Compound & Method & Remark & Adsorption energy from the free atom (negative if bound) [eV] \\
\hline
single W adatom on 1 ML pseudomorphic Zn/Cu(111) & r²SCAN+rVV10 & this method missed its lab check on metal adatoms; the adatom is metastable, as it's lower once it enters or rearranges the surface; functionals disagree on its spin; the added element's arrangement is assumed & -3.152 \\